Crystal & Symmetry & System & Method & Remark & Result & measured \\
\hline
Ga$_{5}$Si & P$\bar{6}$2m & lattice parameters set to Al$_{5}$Si values & r2SCAN meta-GGA & - & average nearest-neighbor distance 2.779 Å; mean bond length between the Ga site and its 12 nearest neighbours 2.805 Å & - \\
monoclinic hafnium(IV) oxide & - & - & HSE06 hybrid DFT & - & computed VBM–CBM gap 5.62 eV & band gap 5.7 eV (monoclinic) \\
InAlTe$_{3}$ & Cmc2$_{1}$ & - & DFT-LDA & - & mean atomic volume 30.4 A^3/atom & - \\
sulfuryl dichloride & Fdd2 & P = 4 GPa & HSE06+D3 & doubtful: it relaxed to a cell whose proportions differ from the given one's by over 8% & mean atomic volume 17.7 A^3/atom & - \\